First-principles data

Formula & Symmetry & Case & Functional & Remark & Result \\
\hline
Mo$_2$Rh$_2$Pt$_5$(100) slab & C2/m & 12.4-Å-thick slab & DFT-r2SCAN & - & density of states N(E) averaged over approximately E$_F$ ± 0.2 eV 0.925 states/eV per atom \\
SrLa5Au6 & Cmmm & (100) surface, 7.9 Å film & HISS & - & density of states N(E) averaged over approximately E$_F$ ± 0.2 eV 0.623 states/eV per atom \\
La$_2$GaTe & R$\bar{3}$m & - & r2SCAN+SOC & - & density of states N(E) averaged over approximately E$_F$ ± 0.2 eV 0.612 states/eV per atom; average electron speed at the Fermi level 3.646 10⁵ m/s \\
Zr$_4$Ag$_3$ & I4/mmm & - & DFT-PBEsol & - & density of states N(E) averaged over approximately E$_F$ ± 0.2 eV 0.575 states/eV per atom; Voigt–Reuss–Hill shear modulus 45.30 GPa; isotropic Young's modulus in the Voigt–Reuss–Hill (VRH) scheme 120.5 GPa; elastic constant C$_{11}$ 165.1 GPa; elastic constant C$_{12}$ 85.99 GPa; elastic constant C$_{13}$ 106.3 GPa \\
Pd$_3$Au$_3$Ag(0001) slab & P6$_3$/m & 11.7-Å-thick slab & r2SCAN+SOC & - & density of states N(E) averaged over approximately E$_F$ ± 0.2 eV 0.571 states/eV per atom \\
TaGe & P213 & (001) surface, 5.1 Å film & DFT-PBEsol & - & density of states N(E) averaged over approximately E$_F$ ± 0.2 eV 0.632 states/eV per atom \\
WPt$_3$(100) slab & Pmmn & 6.8-Å-thick slab & optB88-vdW & - & density of states N(E) averaged over approximately E$_F$ ± 0.2 eV 0.727 states/eV per atom \\
Nb$_4$SiBi$_2$(101) slab & I4/mcm & 11.1-Å-thick slab & rev-vdW-DF2 & - & density of states N(E) averaged over approximately E$_F$ ± 0.2 eV 0.771 states/eV per atom \\
V5Cu & Cmmm & (010) surface, 6.0 Å film & DFT-PBEsol & - & density of states N(E) averaged over approximately E$_F$ ± 0.2 eV 1.881 states/eV per atom \\
CaYRh2 & P4/mmm & (110) surface, 7.1 Å film & DFT (LDA) & - & density of states N(E) averaged over approximately E$_F$ ± 0.2 eV 0.751 states/eV per atom \\
WV$_2$IrO$_8$(100) slab & Imm2 & 9.8-Å-thick slab & vdW-DF-C09 & - & density of states N(E) averaged over approximately E$_F$ ± 0.2 eV 0.232 states/eV per atom; spin polarization near the Fermi level 19.81 %; largest local magnetic moment (spin contribution) 1.444 μ_B \\
SnGeTe$_3$ & P$\bar{3}$1m & - & r2SCAN+rVV10 & - & density of states N(E) averaged over approximately E$_F$ ± 0.2 eV 0.366 states/eV per atom \\
ScZrRh$_2$(110) slab & Fm$\bar{3}$m & 4.6-Å-thick slab & HSEsol & - & density of states N(E) averaged over approximately E$_F$ ± 0.2 eV 0.557 states/eV per atom \\
DyCuAl & P$\bar{6}$2m & - & PBEsol+SOC & - & density of states N(E) averaged over approximately E$_F$ ± 0.2 eV 2.716 states/eV per atom; largest local magnetic moment (spin contribution) 4.590 μ_B; maximum on-site orbital magnetic moment (absolute value) 2.910 μ_B \\
InAu$_2$Sb(110) slab & P4/mmm & 5.6-Å-thick slab & r2SCAN+SOC & doubtful & density of states N(E) averaged over approximately E$_F$ ± 0.2 eV 0.429 states/eV per atom \\
ZrIn$_2$(001) slab & I4$_1$/amd & 20.3-Å-thick slab & DFT-HSE06 & - & density of states N(E) averaged over approximately E$_F$ ± 0.2 eV 0.304 states/eV per atom \\
TaWMo$_2$(010) slab & Immm & 4.5-Å-thick slab & DFT-r2SCAN & - & density of states N(E) averaged over approximately E$_F$ ± 0.2 eV 1.291 states/eV per atom \\
Hf$_2$CoSn & P2$_1$/m & - & DFT-HSE06 & - & density of states N(E) averaged over approximately E$_F$ ± 0.2 eV 0.517 states/eV per atom \\
Ag$_3$Cu & P4/nmm & - & DFT (LDA) & - & density of states N(E) averaged over approximately E$_F$ ± 0.2 eV 0.278 states/eV per atom \\
LaY$_4$Se$_5$(11$\bar{2}$0) slab & R$\bar{3}$m & 6.1-Å-thick slab & DFT-HSE06 & - & density of states N(E) averaged over approximately E$_F$ ± 0.2 eV 0.497 states/eV per atom \\
Ta3Nb2VC6 & C2/m & (010) surface, 4.7 Å film & DFT-PBEsol & - & density of states N(E) averaged over approximately E$_F$ ± 0.2 eV 0.651 states/eV per atom \\
YTi2Ir2 & - & (100) film, about 8 Å thick (on the ordered crystal's own axes), with Pt for the outermost Ir & DFT-r2SCAN & - & density of states N(E) averaged over approximately E$_F$ ± 0.2 eV 0.864 states/eV per atom; spin polarization near the Fermi level 7.17 %; largest local magnetic moment (spin contribution) 0.815 μ_B \\
Ru$_2$AgCu$_3$ & Amm2 & - & r2SCAN+SOC & - & density of states N(E) averaged over approximately E$_F$ ± 0.2 eV 1.062 states/eV per atom \\
Mo$_2$Pd$_3$ & I4/mmm & - & DFT-PBEsol & - & density of states N(E) averaged over approximately E$_F$ ± 0.2 eV 0.889 states/eV per atom; Voigt–Reuss–Hill shear modulus 106.3 GPa; isotropic Young's modulus in the Voigt–Reuss–Hill (VRH) scheme 278.0 GPa; elastic constant C$_{11}$ 432.2 GPa; elastic constant C$_{12}$ 100.5 GPa; elastic constant C$_{13}$ 189.2 GPa \\
Zr$_2$NiCu & P2$_1$/m & - & DFT (LDA) & - & density of states N(E) averaged over approximately E$_F$ ± 0.2 eV 0.868 states/eV per atom \\
CoPt$_4$Zn(110) slab & P4/mmm & 5.8-Å-thick slab & DFT-r2SCAN & - & density of states N(E) averaged over approximately E$_F$ ± 0.2 eV 0.890 states/eV per atom; spin polarization near the Fermi level -29.55 %; largest local magnetic moment (spin contribution) 2.319 μ_B \\
YbHg$_2$ & P6/mmm & - & GAM & - & density of states N(E) averaged over approximately E$_F$ ± 0.2 eV 0.567 states/eV per atom; average electron speed at the Fermi level 5.644 10⁵ m/s \\
CoCuSn2 & P-3m1 & - & DFT (LDA) & - & density of states N(E) averaged over approximately E$_F$ ± 0.2 eV 0.663 states/eV per atom; average electron speed at the Fermi level 5.371 10⁵ m/s \\
Ni2Si & - & (100) film, about 8 Å thick & DFT-HSE06 & - & density of states N(E) averaged over approximately E$_F$ ± 0.2 eV 0.183 states/eV per atom \\
TiRu$_6$Si$_5$(010) slab & Cmmm & 6.2-Å-thick slab & r2SCAN+SOC & - & density of states N(E) averaged over approximately E$_F$ ± 0.2 eV 0.461 states/eV per atom \\
Ta$_2$Ru$_3$IrAl$_2$(110) slab & P4mm & 8.7-Å-thick slab & DFT-HSE06 & - & density of states N(E) averaged over approximately E$_F$ ± 0.2 eV 0.327 states/eV per atom \\
NdCu2In & Fm-3m & (110) surface, 4.7 Å film & DFT-PBEsol & doubtful & density of states N(E) averaged over approximately E$_F$ ± 0.2 eV 2.044 states/eV per atom \\